Calculated properties

- InGaZnO4 [P2/m], vacancy of O next to a vacancy of Zn, Ga and Zn ordered in rows, charge +1, spin 1/2, on the O site with 2 Ga and 2 Zn at a mean 1.99 Å, about C1 symmetry, nucleus: Zn with 4 O at 1.96 to 2.03 Å, 4.41 Å from the atom with the most spin: DFT-HSE06 quadrupole coupling eQVzz/h of ⁶⁷Zn 8.41 MHz, field-gradient asymmetry η 0.15, net spin on the atom (in its Voronoi cell) 0.002 electrons, net s spin on the atom (in its PAW sphere) -0.001 electrons, net d spin on the atom (in its PAW sphere) 0.003 electrons
- Cu2Cd Laves phase [P6_3/mmc, No. 194], (11-20) single crystal, in-plane transport perpendicular to [0001], fully diffuse surface scattering (p = 0): r2SCAN + a Boltzmann size-effect model (remark: not checked against measurements; its bulk resistivity comes from a calculation that missed its lab check) square-wire resistivity at 295 K (5 nm wide) 24.9 μΩ cm, square-wire resistivity at 295 K (10 nm wide) 15.5 μΩ cm, square-wire resistivity at 295 K (20 nm wide) 10.7 μΩ cm
- hydroxylated monoclinic HfO2(-111), with 2.3 terminal OH and 2.3 bridging OH per nm², surface O atom (bonded to H and Hf, and to Si of the adsorbate; 0.2 Å above the adsorbate-free surface's top heavy atom) beside intact adsorbed Si(nPr)Cl3, coverage 0.76 per nm²: PBEsol ΔSCF on r2SCAN+rVV10 geometries (remark: its lab check passed, but had no case like this; at best metastable, as a reacted form is lower) core-level O 1s binding energy (from the vacuum level of the adsorbate-free surface, calibrated to one measured line) 538.06 eV, core-level O 1s binding-energy shift (relative to the substrate's own line) 2.71 eV
- α-cristobalite SiO2(101) with 4.9 Q³ silanols/nm², C atom (in C7H13N2Zr; bonded to 3 H and N; one of 2 alike) of the adsorbed product of the step O-Zr(C5H5)(NMe2)2* + NH3 → O-Zr(C5H5)(NH2)(NMe2)* + HNMe2 (earlier: ZrCp(NMe2)3 binds at O-H and loses NMe2 as HNMe2), adsorbate coverage of 0.61 per nm²: PBEsol ΔSCF on r2SCAN+rVV10 geometries (remark: not checked against measurements; the product may have lower forms) core-level C 1s binding-energy shift (relative to C bonded to 3 H and N in gaseous ZrCp(NMe2)3) 0.38 eV
- MoCl5* on H-precovered Mo(110), 5.3 H nm⁻², A = 1.12 nm²: rev-vdW-DF2 (remark: this method missed its lab check on clean surfaces; it may split as it lands) adsorption energy (negative if bound) -6.39 eV
- bare Ru(0001), reaction HfCp2Me2 → C12H15Hf* + H* (by C-H scission; HfCp2Me2 = bis(cyclopentadienyl)dimethylhafnium), 1.01 nm² cell, gas at 10 Pa: transition-state theory on rev-vdW-DF2//r2SCAN+rVV10 (remark: this method missed its lab check on sticking probabilities; a lower path may exist; assumes that the H is carried off; with estimated vibrations) log10 of the net rate per site in s⁻¹, ignoring competing reactions (150 °C) 4.1, log10 of the net rate per site in s⁻¹, ignoring competing reactions (250 °C) 4.1, log10 of the net rate per site in s⁻¹, ignoring competing reactions (350 °C) 4.1, log10 of the net rate per site in s⁻¹, ignoring competing reactions (450 °C) 4.0